DFT results

amorphous InGaZnO4 (cooled at 270 K/ps), O atom (bonded to 1 In and 2 Ga at 1.85 to 2.24 Å), defect-free, quenched sample 8 | r²SCAN with semicore states (remark: such values missed their lab check; a learned potential made the glass) | quadrupole coupling C_Q of ¹⁷O 5.33 MHz